First-principles data

1. MgPb2SSe2 (space group P3m1), (11-20) surface, 8.2 Å film: DFT-PBEsol specific surface energy 0.37 J/m^2
2. Y8MgS4(101) slab (space group I4/m), 7.3 Å film: DFT-HSE06 (remark: doubtful: it includes the strain energy of another functional's geometry) specific surface energy 1.14 J/m^2